Compound	Space group	System	Functional	Remark	Result
cubic Ge (germanium)	Fd-3m	substitutional B on the Ge site at the 90° Shockley partial dislocation, Burgers vector 1/6⟨112⟩, line along ⟨110⟩, glide plane (111), core structure: glide set, with the single-period reconstruction, one defect per 16.1 Å of line	HSE06 on r2SCAN geometries	the same calculation in r2SCAN missed its lab check in Si; an electronic state is unsure	binding energy to the dislocation (positive = attractive) at a Fermi level 0.04 eV above the VBM 0.41 eV; binding energy to the dislocation (positive = attractive) at a Fermi level 0.61 eV above the VBM 0.41 eV
formation of SiCl₃* and H* from SiHCl₃* on the Co/Si-terminated CoSi(100) slab with PF₃ preadsorbed at a surface density of 4.3 nm⁻²	-	supercell area of 1.17 nm²	harmonic transition-state theory on rev-vdW-DF2	this method missed its lab check on clean surfaces' barriers; may be too fast, as any rise to the separated fragments isn't counted	log10 of the unblocked reaction probability per gas-surface encounter at 300 °C (no blocking by the layer) -0.5
missing oxygen atom in amorphous In-Ga-Sn oxide with In, Ga and Sn in the atomic ratio 1:1:1	-	EF at the CBM, referenced to ½O₂	DFT-r2SCAN	a learned potential made the glass; not checked against measurements; some of its traps are shallow in r2SCAN, and may ionise in a larger cell	site-to-site variation (standard deviation) of ΔHf for the defect with charge 0 0.54 eV
N on O's site near the interface of amorphous HfO2 on amorphous InGaZn4O7	-	0.7 Å into the amorphous HfO2 from interface 2, at a site bonded to 3 Hf	DFT-HSE06	one site in one model; one charge is only metastable; not converged with the cell's size; this method missed its lab check; includes rebonding	E − EV of amorphous InGaZn₄O₇ for the vertical 0 → +1 transition 0.23 eV; lattice relaxation energy following the vertical 0 → +1 transition 2.25 eV; configuration coordinate displacement ΔQ for the +1/0 transition 22.5 amu^½ Å
α-cristobalite SiO₂(101) terminated by 4.9 non-geminal single silanol groups per nm²	-	reaction O-SiH2(NHtBu)* + O3 → O-SiH(NHtBu)(OOOH)* (oxidant's insertion; following O-H* + SiH2(NHtBu)2 → O-SiH2(NHtBu)* + tBuNH2; the grafted Si is bonded to one O of the surface), 1.63 nm² supercell	transition-state theory on RPBE//r2SCAN+rVV10	not checked against measurements; one determinant describes ozone poorly	base-10 logarithm of the per-site rate (s⁻¹, per free site) of barrier crossing from the gas at 1 Torr and 100 °C -0.1; base-10 logarithm of the per-site rate (s⁻¹, per free site) of barrier crossing from the gas at 1 Torr and 200 °C 0.3; base-10 logarithm of the per-site rate (s⁻¹, per free site) of barrier crossing from the gas at 1 Torr and 300 °C 0.6; base-10 logarithm of the per-site rate (s⁻¹, per free site) of barrier crossing from the gas at 1 Torr and 400 °C 0.8
monoclinic HfO2	P21/c	Se on O's site, charge +1, spin 1/2, on the O site with 3 Hf at a mean 2.08 Å, about C1 symmetry, nucleus: O with 3 Hf at 2.08 to 2.19 Å, 2.55 Å from the atom with the most spin	PBEsol on HSE06 geometries	this charge is never the stable one	a_iso(¹⁷O) -10.1 MHz; uniaxial hyperfine constant b of the oxygen-17 nucleus (A∥ = a + 2b) -8.89 MHz; nuclear quadrupole coupling constant of ¹⁷O -1.14 MHz; net spin within the atom's Voronoi cell 0.058 electrons
rhombohedral lanthanum aluminum oxide	R-3c	Ge dopant on a La site, chemical potentials referenced to the elemental phases	rev-vdW-DF2 with HSE06 band edges	not checked against measurements	energy of defect formation with the Fermi level at the gap centre 7.02 eV; preferred defect charge q with the electron chemical potential at mid-gap -1 e
In-Ga-Zn oxide (amorphous, 5:1:3 metal atomic ratio)	-	In atom (bonded to 5 O and 1 H; to 6 O without the defect; 2.04 Å from the defect) at an O vacancy holding one H (charge +1; as H on metal; the missing O was bonded to 4 In; nearest metals In at 2.0 Å, In at 2.0 Å, In at 2.3 Å, In at 3.6 Å and In at 3.6 Å)	DFT-r2SCAN	such values missed their lab check, which had only other elements; a learned potential made the glass	C_Q(¹¹⁵In) -173 MHz; asymmetry ηQ of the quadrupole coupling tensor 0.70
rock-salt MgO with 4 Ga for Mg and 2 Mg vacancies per 16 formula units	-	lowest-energy arrangement found, stress-free relaxation, SG C2/m, pseudocubic axes chosen so a ≤ b ≤ c, single domain at 0 K with strain fixed	r2SCAN+rVV10 with PBEsol's Born charges and ε∞	this method missed its lab check; r2SCAN+rVV10 misses the rise in permittivity seen in real (Be,Mg)O films	mean static relative permittivity 14.0; static εr (E ∥ a) 10.3; zero-frequency dielectric constant for E ∥ b 10.8; εc(0) 20.9
fluorinated alpha-Al₂O₃(0001), 10.2 F/nm²	-	reaction Al(THF)* + 3 F* → Al vacancy + AlF3(THF)(g) at a top Al atom (originally bonded to 3 F and 3 O), rebuilt surface geometry, in-plane cell area 1.37 nm²	RPBE//r2SCAN+rVV10	not checked against measurements; the surface has many rebuilt forms, and lower ones may exist	desorption energy of the volatile etch product 2.74 eV
bare Pt(111)	-	etch step CF4(g) → CF3 (on 1 Pt) + F (on 1 Pt) (CF4 breaking its C-F bond), 1.07 nm² cell	r2SCAN+rVV10	its electronic state is in doubt	Bader atomic charge of the reacting carbon atom in the transition-state structure 2.12 e; Bader atomic charge of the reacting fluorine atom in the transition-state structure -0.58 e
the reaction SiH3Cl* → SiH3* + Cl* on Ru/Si-terminated CsCl-type RuSi(110) precovered with 2.1 tmm per nm²	-	0.97 nm² cell, tmm: trimethylenemethane	optB88-vdW//rev-vdW-DF2	not checked against measurements; it may split as it lands	reaction energy for separately adsorbed reactants and products -0.07 eV
the reaction Si2H6* → 2 SiH3* on Si-terminated NiSi2(111) precovered with 15.6 Ni per nm²	-	1.15 nm² cell	harmonic transition-state theory on optB88-vdW//rev-vdW-DF2	the same calculation in rev-vdW-DF2 missed its lab check on clean surfaces' barriers; the surface itself rearranges	log10 of the reverse reaction rate per site in s⁻¹ at unit coverages and 300 °C 2.2; log10 of the reaction probability per incident gas molecule at 300 °C 0.0
a-InGaZnO₄ at a low density of 5.24 g/cm³	-	Ga atom (bonded to 4 O; 3.60 Å from the defect) at an O vacancy with one H 2.5 Å away (charge -1; as H on metal; the missing O was bonded to 1 In and 2 Zn; the metals nearest to the vacant site are Zn at 1.2 Å, In at 1.9 Å, Zn at 2.8 Å, Ga at 3.1 Å and Ga at 3.4 Å)	LAK on r2SCAN geometries	such values missed their lab check; a learned potential made the glass; metals trap two of the electrons, and in HSE06 such forms are almost never as stable as charge +1	⁷¹Ga C_Q 15.8 MHz
solid W(C3H6N2)(CO)5 (C3H6N2 has SMILES [C-]1=[NH+]CCN1)	-	molecular solid, P-1, 2 f.u. per primitive cell	PBE0-D4//rev-vdW-DF2	the same calculation in rev-vdW-DF2 missed its lab check on differences between like compounds; melting and decomposition are ignored; this method overstates metal-organics' vapor pressures, on average over tenfold; a very soft mode may overstate the entropy and pressure	log₁₀(P_sat/Pa) at 75 °C 0.4
gaseous ZrCpMe2	-	name: (cyclopentadienyl)dimethylzirconium	G0W0@ωB97X-D3(BJ)//ωB97X-D3(BJ)	not checked against measurements	binding energy of occupied level 7 counted down from the HOMO, degenerate levels counted once 13.5 eV; binding energy of occupied level 8 counted down from the HOMO, degenerate levels counted once 14.0 eV; binding energy of occupied level 9 counted down from the HOMO, degenerate levels counted once 17.7 eV; binding energy of occupied level 10 counted down from the HOMO, degenerate levels counted once 18.2 eV; binding energy of occupied level 11 counted down from the HOMO, degenerate levels counted once 20.9 eV; binding energy of occupied level 12 counted down from the HOMO, degenerate levels counted once 22.7 eV
bare Si(001)-2×1	-	band of the symmetric Si-Cl stretch of Cl bonded to Si (one mode per cell) at the reacting site after the step SiCl2(g) → SiCl2* (at neighbouring atoms of two dimers in one row (bare Ge and bare Ge)), 2.4 nm² surface cell	DFT-PBEsol	the product may have lower forms	vibrational frequency in the harmonic approximation 497 cm⁻¹
SnS-type monolayer of SnSiSe₂ (Si and Se above, Sn and Se below)	-	single-domain polarization reversal in a frozen cell, reaction coordinate s = path length in all-atom coordinates	r2SCAN+rVV10	not checked against measurements	armchair-direction polar displacement of the metals at reaction coordinate s = 2.36 Å -0.15 Å; armchair-direction polar displacement of the metals at reaction coordinate s = 2.85 Å -0.49 Å; armchair-direction polar displacement of the metals at reaction coordinate s = 3.16 Å -0.64 Å
In-Ga-Zn oxide (amorphous, 1:3:2 metal atomic ratio)	-	O atom (bonded to 1 In, 1 Ga and 2 Zn; 3.69 Å from the defect) at an O vacancy (charge +2; the missing O was bonded to 2 In, 1 Ga and 1 Zn; nearest metals Zn at 2.2 Å, In at 2.3 Å, In at 2.3 Å, Ga at 2.9 Å and Ga at 3.2 Å)	LAK on r2SCAN geometries	such values missed their lab check; a learned potential made the glass	¹⁷O C_Q 3.03 MHz
(10-10) LaCl₃	-	reaction La* + 3 Cl* + 2 CH3OH(g) → La vacancy + LaCl(OCH3)2(g) + 2 HCl(g) at a top La atom (originally bonded to 8 Cl), 1.96 nm² supercell	HSE06-D3(BJ)//r2SCAN+rVV10	r2SCAN+rVV10 missed its lab check on which materials etch	overall ΔE per removed atom 6.19 eV
cubic diamond (carbon)	-	complex of a substitutional Ge dopant and a substitutional Mg dopant, N↑ − N↓ equivalent to 0 μB at q = 0 and 1 μB at q = -1	DFT-HSE06	it has rearranged away from the named sites; the carrier changes its orbital on the way; from an extrapolated curve; such barriers missed their lab check, and real ones can be far lower	classical activation energy for electron capture at charge 0, from the CC diagram 0.19 eV
cubic RhAl (rhodium aluminide)	Pm-3m	vacancy-assisted Sc migration, Rh-substitutional, in a pair with V_Rh, rich limits at Δμi = 0 or zero vacancy formation energy, whichever is reached first, without other compounds	DFT-r2SCAN	this method missed its lab check; may not be converged with the cell's size; an upper bound; diffusion in real samples may be far faster	Rh-rich activation energy for diffusion via equilibrium vacancies 5.33 eV; Al-rich activation energy for diffusion via equilibrium vacancies 3.55 eV
Si_3≡Si• centre near the interface of SiO₂ on Si₀.₇₅Ge₀.₂₅(001) strained to Si	-	0.8 Å into the Si0.75Ge0.25 from interface 2, total charge 0, reaction: Si• + H2 → Si-H + H	r2SCAN+rVV10	one path at one site in one model; an end point may not be fully relaxed; the same calculation in HSE06 missed its lab check	ΔE(∞), reactants and products each at infinite separation 1.26 eV
the reaction SiH2I2* → SiHI2* + H* on Ni/Si-terminated NiSi(111) precovered with 1.9 dmap per nm²	-	1.54 nm² cell, dmap: 1-dimethylamino-2-propoxide	optB88-vdW//rev-vdW-DF2	the same calculation in rev-vdW-DF2 missed its lab check on clean surfaces' barriers; the layer rearranges into a lower form than its reference; the layer has a lower arrangement that the search missed	reverse Ea relative to isolated adsorbed products 1.24 eV